Computed values

ZrNa$_{2}$Ge$_{2}$O$_{7}$ (P-1, #2) was studied in SevenNet-l3i5 (machine-learned potential), where its heat of formation equals -2.17 eV per atom.
Within DFT-PBEsol, Te$_\text{S}$ (next to 2 S) in TlKS$_{3}$ (Cc, #9) (sublattice concentration 1/18) is found to have a ΔE$_{sub}$ of 0.06 eV.
Cu$_\text{Ag}$ (next to 8 Ag and 4 Au) in Ag$_{2}$Au (Fddd, #70) (sublattice concentration 1/16) was studied in DFT-r2SCAN, where its ΔE$_{sub}$ equals 0.32 eV.
Al substituting for Ge (site 4 of 5) in Ge5Si2C (Pm) (2.5% Al) was studied in DFT-HSE06, where its DOS within ~0.4 eV of E$_{F}$ equals 0.084 states/eV per atom.
fluorite-type radium fluoride(110) surface (film 9.0 angstroms in thickness) was studied in DFT-r2SCAN, where its γ$_{surf}$ equals 0.44 J/m^2.
Within HISS, SbVO$_{4}$(001) surface (P2$_{1}$/c, #14) (film 10.3 angstroms in thickness) (remark: not the ground state; doubtful: it includes the strain energy of another functional's geometry) is found to have a γ$_{surf}$ of 2.16 J/m^2.
AuPd$_{2}$Hf$_{2}$ (Cmcm, #63) was studied in DFT-PBEsol, where its DOS within ~0.2 eV of E$_{F}$ equals 0.560 states/eV per atom, its shear modulus (VRH average) equals 58.09 GPa, its E$_{VRH}$ equals 156.2 GPa, its isotropic Poisson ratio (VRH) equals 0.344, its v$_{L}$ (polycrystal) equals 4.103 km s⁻¹ and its isotropic aggregate V$_{S}$ equals 1.999 km s⁻¹.
ordered AlP$_{0.5}$As$_{0.5}$ (I-42d, #122) was studied in PET-MAD-S 1.6 (machine-learned potential), where its heat of formation equals -0.67 eV per atom.
Within DFT-HSE06, Cu$_\text{Pt}$ (next to 4 Pd and 8 Pt) in PdPt$_{6}$Mo (P4/mmm, #123) (sublattice concentration 1/24) is found to have a DOS within ~0.4 eV of E$_{F}$ of 0.698 states/eV per atom.
Within r2SCAN+SOC, triclinic IrTe2 (P-1) is found to have a DOS within ~0.4 eV of E$_{F}$ of 0.380 states/eV per atom.
Bi$_{2}$MnTi$_{4}$ (I4/mcm, #140) was studied in DFT-PBEsol, where its total magnetic moment per atom equals 0.07 Bohr magnetons per atom.
Sn$_{6}$Cu$_{5}$Au(11-20) surface (R-3, #148) (film 7.2 angstroms in thickness) was studied in DFT-PBEsol, where its work function φ equals 4.28 eV.